Calculated properties

compound & space group & functional & optical dielectric constant (real part, 633 nm) & absorptive part ε2 of the complex permittivity for 633 nm light \\
\hline
MgTiPd6 & P4/mmm & r2SCAN & -4.4 & 43 \\
Sr2AlIrO6 & Fm-3m & r2SCAN & 3.0 & 0.46 \\
PaGe3 & Pm-3m & r2SCAN & -0.27 & 22 \\
LaCu9Al4 & I4/mcm & r2SCAN & -6.6 & 16 \\